Simulation summary

- hcp Ru(11-20) roughened by a two-layer-high mound of about one monolayer of its own atoms, A = 80 Å² per surface cell: LAK + Boltzmann transport (remark: the same calculation in r2SCAN missed its lab check) diffuseness 1 - p of electron scattering (share of drift momentum lost, 0 if specular) 0.803, added resistivity times thickness per surface of a thick film (averaged over current directions) 6.16 μΩ cm nm, added resistivity times thickness per surface of a thick film (current along [0001]) 3.58 μΩ cm nm, added resistivity times thickness per surface of a thick film (current along [1-100]) 8.74 μΩ cm nm
- Al/Ni-terminated D513 Ni2Al3(10-10) with a flat, clean surface, terminated with the top layer 1.16 Å above the next (Al/Ni) layer, (1×1) surface cell: PBEsol + Boltzmann transport (remark: the same calculation in r2SCAN missed its lab check on pure metals) diffuseness 1 - p of electron scattering (share of drift momentum lost, 0 if specular) 0.147, added resistivity times thickness per surface of a thick film (averaged over current directions) 4.18 μΩ cm nm, added resistivity times thickness per surface of a thick film (current along [1-210]) 2.28 μΩ cm nm, added resistivity times thickness per surface of a thick film (current along [0001]) 6.10 μΩ cm nm, diffuseness 1 - p of electron scattering (share of drift momentum lost, 0 if specular) (before relaxation) 0.168, added resistivity times thickness per surface of a thick film (if it were fully diffuse) 28.50 μΩ cm nm
- Al-terminated fluorite PtAl2(111) with a flat, clean surface, as-cut spacing of 0.85 Å from the top layer to the (Pt) layer below, primitive surface cell: r2SCAN + Boltzmann transport (remark: this method missed its lab check on pure metals) diffuseness 1 - p of electron scattering (share of drift momentum lost, 0 if specular) 0.710, added resistivity times thickness per surface of a thick film 11.10 μΩ cm nm, diffuseness 1 - p of electron scattering (share of drift momentum lost, 0 if specular) (before relaxation) 0.714, added resistivity times thickness per surface of a thick film (if it were fully diffuse) 15.65 μΩ cm nm
- L12 Al3Li(111) roughened by 0.5 monolayer of its own atoms on random lattice sites, averaged over 2 configurations, surface cell area 111 Å²: PBEsol + Boltzmann transport (remark: the same calculation in r2SCAN missed its lab check on pure metals) diffuseness 1 - p of electron scattering (share of drift momentum lost, 0 if specular) 0.911, added resistivity times thickness per surface of a thick film 12.88 μΩ cm nm
- SiO2/RhSi(010) interface with a thin melt-quenched SiO2 layer on MnP-type RhSi, surface cell of 142 Å², layer of 38 atoms/nm², ensemble average over 2 samples: PBEsol + Boltzmann transport (remark: the same calculation in r2SCAN missed its lab check on pure metals; a learned potential made the layer) diffuseness 1 - p of electron scattering (share of drift momentum lost, 0 if specular) 0.938, added resistivity times thickness per surface of a thick film (averaged over current directions) 179.82 μΩ cm nm, added resistivity times thickness per surface of a thick film (current along [100]) 309.48 μΩ cm nm, added resistivity times thickness per surface of a thick film (current along [001]) 50.24 μΩ cm nm
- Al2O3/ScAl(110) interface with a thin melt-quenched Al2O3 layer on CsCl-type ScAl, surface cell of 128 Å², layer of 51 atoms/nm², ensemble average over 2 samples: r2SCAN + Boltzmann transport (remark: this method missed its lab check on pure metals; a learned potential made the layer; the bare face reconstructs in this cell) diffuseness 1 - p of electron scattering (share of drift momentum lost, 0 if specular) 0.424, added resistivity times thickness per surface of a thick film (averaged over current directions) 15.97 μΩ cm nm, added resistivity times thickness per surface of a thick film (current along [001]) 15.86 μΩ cm nm, added resistivity times thickness per surface of a thick film (current along [1-10]) 16.09 μΩ cm nm
- L12 Al3Lu(111) under a thin melt-quenched SiO2 layer, surface cell of 120 Å², layer of 40 atoms/nm², ensemble average over 2 samples: r2SCAN + Boltzmann transport (remark: this method missed its lab check on pure metals; a learned potential made the layer) diffuseness 1 - p of electron scattering (share of drift momentum lost, 0 if specular) 0.820, added resistivity times thickness per surface of a thick film 18.00 μΩ cm nm
- CsCl-type NiAl(110) with one adsorbed Al atom per cell, 93 Å² surface cell: PBEsol + Boltzmann transport (remark: the same calculation in r2SCAN missed its lab check on pure metals) diffuseness 1 - p of electron scattering (share of drift momentum lost, 0 if specular) 0.425, added resistivity times thickness per surface of a thick film (averaged over current directions) 5.86 μΩ cm nm, added resistivity times thickness per surface of a thick film (current along [001]) 4.53 μΩ cm nm, added resistivity times thickness per surface of a thick film (current along [1-10]) 7.18 μΩ cm nm, diffuse-scattering cross-section per defect 21.6 Å², rise in resistivity times thickness over the clean surface's, scaled to one defect per nm² 2.98 μΩ cm nm
- C54 TiSi2(001) with 3.8 O atoms per nm², deposited at random and annealed, mean of 2 samples, 157 Å² surface cell, with a the shortest axis and c the longest: LAK + Boltzmann transport (remark: the same calculation in r2SCAN missed its lab check on pure metals; the bare face reconstructs in this cell) diffuseness 1 - p of electron scattering (share of drift momentum lost, 0 if specular) 0.751, added resistivity times thickness per surface of a thick film (averaged over current directions) 12.30 μΩ cm nm, added resistivity times thickness per surface of a thick film (current along [100]) 13.27 μΩ cm nm, added resistivity times thickness per surface of a thick film (current along [010]) 11.31 μΩ cm nm
- Al-terminated θ-CuAl2(110) with one adsorbed Al atom per cell, cut with its top layer 1.35 Å above the next (Al) layer, termination variant 1, 163 Å² surface cell: LAK + Boltzmann transport (remark: the same calculation in r2SCAN missed its lab check on pure metals) diffuseness 1 - p of electron scattering (share of drift momentum lost, 0 if specular) 0.480, added resistivity times thickness per surface of a thick film (averaged over current directions) 6.45 μΩ cm nm, added resistivity times thickness per surface of a thick film (current along [001]) 5.52 μΩ cm nm, added resistivity times thickness per surface of a thick film (current along [1-10]) 7.39 μΩ cm nm, diffuse-scattering cross-section per defect 14.5 Å², rise in resistivity times thickness over the clean surface's, scaled to one defect per nm² 1.95 μΩ cm nm
- CsCl-type RuAl(110) + 1 adsorbed Ta atom per cell, A = 101 Å² per surface cell: LAK + Boltzmann transport (remark: the same calculation in r2SCAN missed its lab check on pure metals) diffuseness 1 - p of electron scattering (share of drift momentum lost, 0 if specular) 0.626, added resistivity times thickness per surface of a thick film (averaged over current directions) 6.85 μΩ cm nm, added resistivity times thickness per surface of a thick film (current along [001]) 2.26 μΩ cm nm, added resistivity times thickness per surface of a thick film (current along [1-10]) 11.45 μΩ cm nm, diffuse-scattering cross-section per defect 21.9 Å², rise in resistivity times thickness over the clean surface's, scaled to one defect per nm² 2.40 μΩ cm nm
- Ru adatom on fcc Rh(111), one per surface cell, A = 100 Å² per surface cell: PBEsol + Boltzmann transport (remark: the same calculation in r2SCAN missed its lab check) diffuseness 1 - p of electron scattering (share of drift momentum lost, 0 if specular) 0.832, added resistivity times thickness per surface of a thick film 4.34 μΩ cm nm, diffuse-scattering cross-section per defect 20.9 Å², rise in resistivity times thickness over the clean surface's, scaled to one defect per nm² 1.09 μΩ cm nm
- Mo-terminated A15 Mo3Si(110) with a flat, clean surface, cut with its top layer 0.86 Å above the next (Mo) layer, termination variant 1, primitive surface cell: LAK + Boltzmann transport (remark: the same calculation in r2SCAN missed its lab check on pure metals) diffuseness 1 - p of electron scattering (share of drift momentum lost, 0 if specular) 0.312, added resistivity times thickness per surface of a thick film (averaged over current directions) 5.27 μΩ cm nm, added resistivity times thickness per surface of a thick film (current along [001]) 2.13 μΩ cm nm, added resistivity times thickness per surface of a thick film (current along [1-10]) 8.42 μΩ cm nm, diffuseness 1 - p of electron scattering (share of drift momentum lost, 0 if specular) (before relaxation) 0.345, added resistivity times thickness per surface of a thick film (if it were fully diffuse) 16.91 μΩ cm nm
- CsCl-type IrAl(110) with one surface Al vacancy per cell, 101 Å² surface cell: PBEsol + Boltzmann transport (remark: the same calculation in r2SCAN missed its lab check on pure metals; a wider cell would probably scatter more) diffuseness 1 - p of electron scattering (share of drift momentum lost, 0 if specular) 0.374, added resistivity times thickness per surface of a thick film (averaged over current directions) 15.26 μΩ cm nm, added resistivity times thickness per surface of a thick film (current along [001]) 8.94 μΩ cm nm, added resistivity times thickness per surface of a thick film (current along [1-10]) 21.37 μΩ cm nm, diffuse-scattering cross-section per defect 14.3 Å², rise in resistivity times thickness over the clean surface's, scaled to one defect per nm² 5.83 μΩ cm nm
- bcc Mo(111) with a flat, clean surface, 155 Å² surface cell: PBEsol + Boltzmann transport (remark: the same calculation in r2SCAN missed its lab check) diffuseness 1 - p of electron scattering (share of drift momentum lost, 0 if specular) 0.956, added resistivity times thickness per surface of a thick film 10.76 μΩ cm nm, diffuseness 1 - p of electron scattering (share of drift momentum lost, 0 if specular) (before relaxation) 0.903, added resistivity times thickness per surface of a thick film (if it were fully diffuse) 11.25 μΩ cm nm
- D022 Al3Hf(112) under a thin melt-quenched SiO2 layer, layer of 39 atoms per nm², mean of 2 samples, 116 Å² surface cell: PBEsol with spin–orbit coupling + Boltzmann transport (remark: the same calculation in r2SCAN missed its lab check on pure metals; a learned potential made the layer) diffuseness 1 - p of electron scattering (share of drift momentum lost, 0 if specular) 0.892, added resistivity times thickness per surface of a thick film (averaged over current directions) 23.84 μΩ cm nm, added resistivity times thickness per surface of a thick film (current along [11-1]) 27.85 μΩ cm nm, added resistivity times thickness per surface of a thick film (current along [1-10]) 19.84 μΩ cm nm
- fcc Ir(110) with 0.5 ML of Ir adatoms on random lattice sites, averaged over 2 configurations, surface cell area 125 Å²: PBEsol + Boltzmann transport (remark: the same calculation in r2SCAN missed its lab check) diffuseness 1 - p of electron scattering (share of drift momentum lost, 0 if specular) 0.802, added resistivity times thickness per surface of a thick film (averaged over current directions) 5.57 μΩ cm nm, added resistivity times thickness per surface of a thick film (current along [1-10]) 4.45 μΩ cm nm, added resistivity times thickness per surface of a thick film (current along [001]) 6.70 μΩ cm nm
- Si-terminated fluorite CoSi2(100) with a flat, clean surface, 113 Å² surface cell: LAK + Boltzmann transport (remark: the same calculation in r2SCAN missed its lab check on pure metals; the bare face reconstructs in this cell) diffuseness 1 - p of electron scattering (share of drift momentum lost, 0 if specular) 0.641, added resistivity times thickness per surface of a thick film 10.43 μΩ cm nm, diffuseness 1 - p of electron scattering (share of drift momentum lost, 0 if specular) (before relaxation) 0.054, added resistivity times thickness per surface of a thick film (if it were fully diffuse) 16.28 μΩ cm nm
- bcc Mo(100) under a thin melt-quenched Ru layer, layer of 30 atoms per nm², mean of 2 samples, 159 Å² surface cell: LAK + Boltzmann transport (remark: the same calculation in r2SCAN missed its lab check; a learned potential made the layer; the bare face reconstructs in this cell; so thin a layer can crystallize, which makes the result depend on the cell) diffuseness 1 - p of electron scattering (share of drift momentum lost, 0 if specular) 0.864, added resistivity times thickness per surface of a thick film 11.62 μΩ cm nm
- Al2O3/NiAl(110) interface with a thin melt-quenched Al2O3 layer on CsCl-type NiAl, surface cell of 93 Å², layer of 48 atoms/nm², ensemble average over 2 samples: PBEsol + Boltzmann transport (remark: the same calculation in r2SCAN missed its lab check on pure metals; a learned potential made the layer) diffuseness 1 - p of electron scattering (share of drift momentum lost, 0 if specular) 0.630, added resistivity times thickness per surface of a thick film (averaged over current directions) 8.67 μΩ cm nm, added resistivity times thickness per surface of a thick film (current along [001]) 5.69 μΩ cm nm, added resistivity times thickness per surface of a thick film (current along [1-10]) 11.67 μΩ cm nm
- fluorite AuAl2(110) with 7.8 O atoms per nm², deposited at random and annealed, averaged over 2 configurations, surface cell area 153 Å²: PBEsol with spin–orbit coupling + Boltzmann transport (remark: the same calculation in r2SCAN missed its lab check on pure metals; the bare face reconstructs in this cell) diffuseness 1 - p of electron scattering (share of drift momentum lost, 0 if specular) 0.856, added resistivity times thickness per surface of a thick film (averaged over current directions) 17.07 μΩ cm nm, added resistivity times thickness per surface of a thick film (current along [1-10]) 19.67 μΩ cm nm, added resistivity times thickness per surface of a thick film (current along [001]) 14.45 μΩ cm nm
- bcc W(110) with one adsorbed H atom per cell, 114 Å² surface cell: LAK + Boltzmann transport (remark: the same calculation in r2SCAN missed its lab check) diffuseness 1 - p of electron scattering (share of drift momentum lost, 0 if specular) 0.073, added resistivity times thickness per surface of a thick film (averaged over current directions) 1.20 μΩ cm nm, added resistivity times thickness per surface of a thick film (current along [001]) 1.38 μΩ cm nm, added resistivity times thickness per surface of a thick film (current along [1-10]) 1.02 μΩ cm nm, diffuse-scattering cross-section per defect 5.1 Å², rise in resistivity times thickness over the clean surface's, scaled to one defect per nm² 0.84 μΩ cm nm
- fcc iridium (100) surface beneath a thin melt-quenched layer of TaN, surface cell of 118 Å², layer of 44 atoms/nm², ensemble average over 2 samples: PBEsol + Boltzmann transport (remark: the same calculation in r2SCAN missed its lab check; a learned potential made the layer) diffuseness 1 - p of electron scattering (share of drift momentum lost, 0 if specular) 0.750, added resistivity times thickness per surface of a thick film 5.50 μΩ cm nm
- clean Cu-terminated CuAl(20-1) surface (C2/m), cut with its top layer 0.84 Å above the next (Al) layer, primitive surface cell, cell with β = 125°: LAK + Boltzmann transport (remark: the same calculation in r2SCAN missed its lab check on pure metals) diffuseness 1 - p of electron scattering (share of drift momentum lost, 0 if specular) 0.695, added resistivity times thickness per surface of a thick film (averaged over current directions) 16.79 μΩ cm nm, added resistivity times thickness per surface of a thick film (current along [010]) 8.39 μΩ cm nm, added resistivity times thickness per surface of a thick film (current along [102]) 25.12 μΩ cm nm, diffuseness 1 - p of electron scattering (share of drift momentum lost, 0 if specular) (before relaxation) 0.691, added resistivity times thickness per surface of a thick film (if it were fully diffuse) 24.17 μΩ cm nm
- P-3m1 Pt2Al3(01-12) under a thin melt-quenched TiN layer, surface cell of 151 Å², layer of 44 atoms/nm², ensemble average over 2 samples: PBEsol + Boltzmann transport (remark: the same calculation in r2SCAN missed its lab check on pure metals; a learned potential made the layer; so thin a layer can crystallize, which makes the result depend on the cell) diffuseness 1 - p of electron scattering (share of drift momentum lost, 0 if specular) 0.854, added resistivity times thickness per surface of a thick film (averaged over current directions) 24.42 μΩ cm nm, added resistivity times thickness per surface of a thick film (current along [2-1-10]) 18.86 μΩ cm nm, added resistivity times thickness per surface of a thick film (current along [01-1-1]) 30.00 μΩ cm nm
- N adatom on fcc Al(111), one per surface cell, A = 111 Å² per surface cell: PBEsol + Boltzmann transport (remark: the same calculation in r2SCAN missed its lab check) diffuseness 1 - p of electron scattering (share of drift momentum lost, 0 if specular) 0.670, added resistivity times thickness per surface of a thick film 5.98 μΩ cm nm, diffuse-scattering cross-section per defect 20.0 Å², rise in resistivity times thickness over the clean surface's, scaled to one defect per nm² 1.78 μΩ cm nm
- fcc Cu(111) with a flat, clean surface, 89 Å² surface cell: r2SCAN + Boltzmann transport (remark: this method missed its lab check) diffuseness 1 - p of electron scattering (share of drift momentum lost, 0 if specular) 0.199, added resistivity times thickness per surface of a thick film 2.32 μΩ cm nm, diffuseness 1 - p of electron scattering (share of drift momentum lost, 0 if specular) (before relaxation) 0.199, added resistivity times thickness per surface of a thick film (if it were fully diffuse) 11.66 μΩ cm nm
- CsCl-type RhAl(110) + 1 adsorbed Al atom per cell, A = 100 Å² per surface cell: r2SCAN + Boltzmann transport (remark: this method missed its lab check on pure metals; a wider cell would probably scatter more) diffuseness 1 - p of electron scattering (share of drift momentum lost, 0 if specular) 0.223, added resistivity times thickness per surface of a thick film (averaged over current directions) 6.32 μΩ cm nm, added resistivity times thickness per surface of a thick film (current along [001]) 7.27 μΩ cm nm, added resistivity times thickness per surface of a thick film (current along [1-10]) 5.41 μΩ cm nm, diffuse-scattering cross-section per defect 12.2 Å², rise in resistivity times thickness over the clean surface's, scaled to one defect per nm² 3.44 μΩ cm nm
- rough (110) surface of CsCl-type RuSi with 0.5 ML of self-adatoms on random lattice sites, averaged over 2 configurations, surface cell area 96 Å²: PBEsol + Boltzmann transport (remark: the same calculation in r2SCAN missed its lab check on pure metals; a wider cell would probably scatter more) diffuseness 1 - p of electron scattering (share of drift momentum lost, 0 if specular) 0.578, added resistivity times thickness per surface of a thick film (averaged over current directions) 17.94 μΩ cm nm, added resistivity times thickness per surface of a thick film (current along [001]) 16.11 μΩ cm nm, added resistivity times thickness per surface of a thick film (current along [1-10]) 19.77 μΩ cm nm
- CsCl-type OsAl(110) + 1 adsorbed N atom per cell, A = 102 Å² per surface cell: r2SCAN + Boltzmann transport (remark: this method missed its lab check on pure metals; the bare face reconstructs in this cell) diffuseness 1 - p of electron scattering (share of drift momentum lost, 0 if specular) 0.698, added resistivity times thickness per surface of a thick film (averaged over current directions) 7.64 μΩ cm nm, added resistivity times thickness per surface of a thick film (current along [001]) 3.90 μΩ cm nm, added resistivity times thickness per surface of a thick film (current along [1-10]) 11.38 μΩ cm nm, diffuse-scattering cross-section per defect 12.2 Å², rise in resistivity times thickness over the clean surface's, scaled to one defect per nm² 1.33 μΩ cm nm
- Si-terminated fluorite NiSi2(111) under a thin melt-quenched Ta layer, 26 atoms/nm² layer, mean of 2 samples, as-cut d_12 = 0.78 Å from top layer to next (Ni) layer, surface cell 151 Å²: LAK + Boltzmann transport (remark: the same calculation in r2SCAN missed its lab check on pure metals; a learned potential made the layer; so thin a layer can crystallize, which makes the result depend on the cell) diffuseness 1 - p of electron scattering (share of drift momentum lost, 0 if specular) 0.773, added resistivity times thickness per surface of a thick film 24.23 μΩ cm nm
- TiN/RuSi(110) interface with a thin melt-quenched TiN layer on CsCl-type RuSi, surface cell of 96 Å², layer of 44 atoms/nm², ensemble average over 2 samples: PBEsol + Boltzmann transport (remark: the same calculation in r2SCAN missed its lab check on pure metals; a learned potential made the layer; so thin a layer can crystallize, which makes the result depend on the cell; a wider cell would probably scatter more) diffuseness 1 - p of electron scattering (share of drift momentum lost, 0 if specular) 0.556, added resistivity times thickness per surface of a thick film (averaged over current directions) 17.26 μΩ cm nm, added resistivity times thickness per surface of a thick film (current along [001]) 14.17 μΩ cm nm, added resistivity times thickness per surface of a thick film (current along [1-10]) 20.36 μΩ cm nm